DFT results

Q: What does r2SCAN on HSE06 geometries give for C on O's site next to Si on Hf's site in HfO2 (space group Pca21) (charge -1, spin 1/2, on the O site with 4 Hf at a mean 2.18 Å, about C1 symmetry, nucleus: O with 1 Si at 1.69 Å and 2 Hf at 2.07 to 2.24 Å, 2.64 Å from the atom with the most spin) (remark: this charge is never the stable one; the electron may be partly the host's own; in a test radical the isotropic part was over 25% off the all-electron value)?
A: The isotropic ¹⁷O hyperfine constant A$_{iso}$ is -13.8 MHz and the anisotropic part b of the ¹⁷O hyperfine interaction (A∥ = a$_{iso}$ + 2b) is -5.39 MHz.

Q: What does DD-PBE0 on HSE06 geometries give for the iron–zinc complex (Fe$_{Ga}$–Zn$_{Ga}$) in β-Ga$_2$O$_3$ (charge -1, spin 5/2, on the Ga site with 4 O at a mean 1.84 Å and the Ga site with 6 O at a mean 2.00 Å, about C1 symmetry, nucleus: O with 1 Fe at 1.88 Å, 1 Ga at 1.89 Å and 1 Zn at 1.93 Å, 1.88 Å from the atom with the most spin)?
A: The isotropic ¹⁷O hyperfine constant A$_{iso}$ is -13.8 MHz, the anisotropic part b of the ¹⁷O hyperfine interaction (A∥ = a$_{iso}$ + 2b) is -2.53 MHz, the electric quadrupole interaction constant eQV_zz/h of O-17 is 3.25 MHz and the atomic spin population (Voronoi partitioning) is 0.197 electrons.